Computed values

Task: estimate the DFT-PBEsol result for SrLaAlGeO6 in P4mm.
Answer: bulk elastic modulus 190 GPa